Computed values

At the r²SCAN+U level, BaLaMnF₇ (P1̄, No. 2) shows a mean atomic volume of 15 Å³/atom.

According to r²SCAN+rVV10, the (011) surface of SrI2 (Pbca) has a surface energy γ of 0.3 J m⁻².

At the r²SCAN+rVV10 level, Al2ZrS5 (Cm) shows a formation energy per atom of -1.4 eV per atom.

According to r2SCAN meta-GGA, Fe₃CoB₃ (Pnma, No. 62) has a maximum magnetic moment on an individual atom of 2.42 Bohr magnetons, a saturation magnetization of 1.58 T, an absolute spin polarisation at the Fermi level of 51 % and an E(lowest non-FM order) − E(FM) of 61 meV per magnetic atom.

According to r²SCAN+rVV10, YScTe₃ (P2/c, No. 13) has a mass density of 5.31 g/cm^3, a formation energy with respect to competing phases of 3 meV/atom and a cohesive energy of the solid of 4.77 eV per atom.

According to r²SCAN+rVV10, V₃As₂Se₃ (P6₃/mmc, No. 194) has a mean atomic volume of 19 Å³/atom.

At the r²SCAN+U level, Cu2CoO2 (Cccm) shows a maximum magnetic moment on an individual atom of 2.51 Bohr magnetons, a saturation magnetization of 0.00 T and an E(lowest non-FM order) − E(FM) of -1 meV per magnetic atom.

At the DFT (PBEsol) level, Ca₄MgPdSi₂(411) surface (I4/mcm, No. 140) shows a WF of 3.0 eV.

At the r²SCAN+rVV10 level, LaAuS (I4₁/acd, No. 142) shows a mean atomic volume of 23 Å³/atom.

At the r2SCAN meta-GGA level, VRu₃Rh₂Ir₂ (Fmmm, No. 69) shows a bulk modulus of 324 GPa.

According to r²SCAN+rVV10, CdZnSnSb₂Te(011̄3) surface (P3m1, No. 156) has a surface energy γ of 0.5 J m⁻².

According to r2SCAN meta-GGA, Cs₂EuO₂ (P1̄, No. 2) has a mass density of 3.87 g/cm^3, a formation energy with respect to competing phases of 20 meV/atom, a cohesive energy of the solid of 3.80 eV per atom and a DOS(EF) of 0.77 per eV per atom.

According to r2SCAN meta-GGA, NaAgFe2S4 (Pc) has a mass density of 3.45 g/cm^3, a formation energy with respect to competing phases of 26 meV/atom and a cohesive energy of the solid of 3.79 eV per atom.

At the r²SCAN+rVV10 level, Cd₃Te₂Se (Imm2, No. 44) shows a formation energy per atom of -0.6 eV per atom.

According to optB86b-vdW, YMgZnAlSe₅ (P3m1, No. 156) has a mean atomic volume of 25 Å³/atom.

At the r²SCAN+rVV10 level, MgMnFeS₃ (P4/nmm, No. 129) shows a maximum magnetic moment on an individual atom of 3.57 Bohr magnetons, a saturation magnetization of 0.00 T, an absolute spin polarisation at the Fermi level of 0.00 % and an E(lowest non-FM order) − E(FM) of -482 meV per magnetic atom.

At the r2SCAN meta-GGA level, Cu₂IrO₅ (Cmmm, No. 65) shows a mass density of 6.52 g/cm^3, a formation energy with respect to competing phases of 100 meV/atom, a cohesive energy of the solid of 4.30 eV per atom and a DOS(EF) of 0.17 per eV per atom.

At the PBEsol+DMFT at 600 K with a fixed double counting, paramagnetic level, Ti2Mn3Ga (P63/mmc) (double counting: fixed, bands: pbesol, kelvin: 600) shows a DMFT gap in the paramagnetic phase of 0.0 eV, a DMFT quasiparticle mass enhancement m*/mb of 1.43, a Sommerfeld parameter γ per f.u. in dynamical mean-field theory (DMFT) of 16.2 mJ/(mol K²), a largest persistent on-site moment along one axis in the paramagnetic DMFT solution of 0.41 Bohr magnetons and a largest single-axis instantaneous local moment from dynamical mean-field theory of 2.02 Bohr magnetons.

According to r2SCAN meta-GGA, CaSc₂Ni (Pnma, No. 62) has a formation energy per atom of -0.1 eV per atom.

At the r²SCAN+U level, CrTcOF₅ (P2/c, No. 13) shows a net spin moment of 0.0 Bohr magnetons per atom.

At the r²SCAN+U level, Rb13Fe17O32 (C2) shows a net spin moment of 0.1 Bohr magnetons per atom.

At the r2SCAN meta-GGA level, Mg₆Bi₃As (Ia3̄, No. 206) shows a net spin moment of 0.0 Bohr magnetons per atom.

At the r²SCAN+U level, Au2RuO6 (P-1) shows a net spin moment of 0.0 Bohr magnetons per atom.

According to HSE06 hybrid DFT, BeSc₂SiN₄ (P2₁, No. 4) has a computed minimum direct energy gap of 2.90 eV.

At the r2SCAN meta-GGA level, Fe₃Co₄Sb (P4/mmm, No. 123) shows a mass density of 8.71 g/cm^3, a cohesive energy of the solid of 4.51 eV per atom and a DOS(EF) of 0.36 per eV per atom.

At the r2SCAN meta-GGA level, Sr₂Mn₂OSe₂F₂(105) surface (I4/mmm, No. 139) shows a surface energy γ of 0.6 J m⁻².

According to r2SCAN meta-GGA, BaSrZrO₄ (P2₁/c, No. 14) has a formation energy per atom of -3.4 eV per atom.

At the r2SCAN meta-GGA level, Ca₂CuSe₃ (P2₁/c, No. 14) shows a mean atomic volume of 24 Å³/atom.

At the r2SCAN meta-GGA level, Mo₅N₄ (Pmn2₁, No. 31) (spin-paired calculation) shows a mean atomic volume of 11 Å³/atom.

According to r²SCAN+rVV10, BiPa₂S₆ (P1̄, No. 2) has a mass density of 7.46 g/cm^3, a formation energy with respect to competing phases of -18 meV/atom and a cohesive energy of the solid of 5.30 eV per atom.

At the GW (G0W0@r²SCAN) level, B₂O₃ (boric oxide) (R3̄c, No. 167) shows a computed band gap of 8.7 eV. In experiments on B2O3 (α, hexagonal, P3121), the band gap is 9.0 eV.

At the HSE06 hybrid DFT level, Na₂BaSiO₄ (P2₁/m, No. 11) shows a computed minimum direct energy gap of 5.43 eV.